LAK on r2SCAN geometries run on amorphous Ga-Zn-O with Ga:Zn = 1:1, O atom (bonded to 1 Ga and 2 Zn; 3.50 Å from the defect) at an O vacancy (charge +2; the missing O was bonded to 1 Ga and 3 Zn; nearest metals Ga at 2.1 Å, Zn at 2.2 Å, Zn at 2.3 Å, Zn at 2.4 Å and Zn at 3.7 Å) (remark: such values missed their lab check; a learned potential made the glass) finished: NQCC C_Q for ¹⁷O = 5.02 MHz
ωB97X-D3(BJ) run on gaseous Ir(CH3CH(CH3)O)Cl2 finished: total dipole moment = 3.75 D
r²SCAN run on tetragonal WSi2 [I4/mmm], P bound to the Si vacancy (remark: not checked against measurements) finished: base-10 logarithm of the number of vacancies per host atom needed to bind half of the phosphorus atoms at 100 °C = -109.3, base-10 logarithm of the number of vacancies per host atom needed to bind half of the phosphorus atoms at 400 °C = -60.5, base-10 logarithm of the number of vacancies per host atom needed to bind half of the phosphorus atoms at 800 °C = -37.9
RPBE on rescaled r2SCAN geometries run on orthorhombic TiSi2 [Cmcm], Ar bound to the Si vacancy, the lowest of the inequivalent Si sites (remark: not checked against measurements; the lowest interstitial has a host atom off its site, which may take a high barrier to reach; the small cell strains the interstitial, raising its energy; includes the vacancy's move to another kind of site) finished: base-10 logarithm of the number of vacancies per host atom needed to bind half of the argon atoms at 100 °C = -59.5, base-10 logarithm of the number of vacancies per host atom needed to bind half of the argon atoms at 400 °C = -33.1, base-10 logarithm of the number of vacancies per host atom needed to bind half of the argon atoms at 800 °C = -20.9
r2SCAN with semicore states run on amorphous oxide with a metal composition of In:Ga:Zn = 2:3:1, O atom (bonded to 1 In and 2 Ga at 1.88 to 2.21 Å), defect-free, quenched sample 6 (remark: such values missed their lab check; a learned potential made the glass) finished: NQCC C_Q for ¹⁷O = 4.54 MHz
HSE run on interstitial C near the interfaces of SiO2 on 4H-SiC(0001) and (000-1), 2.1 Å into the amorphous SiO2 from interface 1, the Si face, (0001), of 4H-SiC against SiO2, bonded to 1 O at charge +2, bonded to 1 H + 1 O + 1 Si at charge -1 (remark: one site in one model; its rebonding leaves an atom further out short of a bond; the defect moves or rebonds away from this site; its depth differs with its charge; this method missed its lab check) finished: E_t − E_v (+2/0), 4H-SiC = 0.92 eV, (+2/0) level below E_C of 4H-SiC = 2.22 eV, thermodynamic transition level ε(+2/0) relative to the valence band maximum of amorphous SiO2 = 3.18 eV, E_C − E_t (+2/0, a-SiO2) = 4.29 eV
binary-encounter-Bethe (BEB) theory on G0W0 levels//ωB97X-D3(BJ) run on gaseous BF3, name: boron trifluoride (remark: not checked against measurements) finished: total electron-impact ionization cross section Q_ion(500 eV) = 3.01 Å², total electron-impact ionization cross section Q_ion(1000 eV) = 1.93 Å²
HSE run on monoclinic ZrO2, substitutional Fe on the Zr site, net spin 6 μB at charge +2 and 5 μB at charge +1 finished: offset ΔQ of the potential energy curve minima for charge states +2 and +1 = 2.42 amu^½ Å, maximum atomic displacement between charge states +2 and +1 = 0.15 Å